DFT results

[r2SCAN+rVV10] α-cristobalite SiO2(101) slab terminated by 4.9 single Si–OH groups per nm² of surface, etch step (*O)3Si(CH3) + H2O(g) → (*O)2Si(CH3)(OH) + *OH (H2O breaking the Si-O back bond), 1.63 nm² surface cell (remark: charges from the smooth valence density): overall Bader (AIM) charge on the atoms of gas-phase origin at the TS geometry = -0.08 e, net Bader charge on the atoms originating from the gas, with the products adsorbed = -0.11 e
[r2SCAN+rVV10] β-Si3N4(0001) with a mixed termination of 6.0 NH2 nm⁻² and 6.0 NH nm⁻², etch step (*N)2(*NH)TiF + HF(g) → (*N)2TiF2···*NH2 (HF adding across the Ti-N back bond (to *NH); Ti in place of the reacting Si atom), 1.50 nm² surface cell (remark: charges from the smooth valence density): overall Bader (AIM) charge on the atoms of gas-phase origin at the TS geometry = -0.06 e, net Bader charge on the atoms originating from the gas, with the products adsorbed = -0.22 e